parallel bilayer of H-MoTe2 with its upper layer shifted 5/12 of the cell's long diagonal from AbA AbA stacking, under a vertical pressure of 2 GPa, sites lettered from the bottom, anions in capitals, AbA BcB is at 1/3
functional: r2SCAN+rVV10
remark: not checked against measurements
relative enthalpy ΔH with respect to AbA BcB stacking: 20.10 meV per unit cell
distance from the top atomic plane of the lower layer to the bottom atomic plane of the upper layer: 3.369 Å
Δφ (electrostatic potential in vacuum, above minus below): -53.4 mV

AA-stacked bilayer WSe2 (parallel, AbA AbA), out-of-plane pressure of 4 GPa, stacking labeled bottom to top, anions in uppercase
functional: optB86b-vdW
remark: not checked against measurements; sensitive to the choice of valence shells
relative enthalpy ΔH with respect to AbA BcB stacking: 207.09 meV per unit cell
distance from the top atomic plane of the lower layer to the bottom atomic plane of the upper layer: 3.421 Å

AA-stacked bilayer MoSe2 (parallel, AbA AbA), out-of-plane pressure of 0.5 GPa, stacking labeled bottom to top, anions in uppercase
functional: HSE06-D3(BJ) on r2SCAN+rVV10 geometries
remark: not checked against measurements; sensitive to the layer spacing, which this method didn't relax
relative enthalpy ΔH with respect to AbA BcB stacking: 153.23 meV per unit cell

parallel bilayer of MoS2 with its upper layer shifted 1/6 of the cell's long diagonal from AbA AbA stacking, under a vertical pressure of 0.5 GPa, sites lettered from the bottom, anions in capitals, AbA BcB is at 1/3
functional: r2SCAN+rVV10
remark: not checked against measurements
relative enthalpy ΔH with respect to AbA BcB stacking: 52.57 meV per unit cell
distance from the top atomic plane of the lower layer to the bottom atomic plane of the upper layer: 3.387 Å
Δφ (electrostatic potential in vacuum, above minus below): -10.5 mV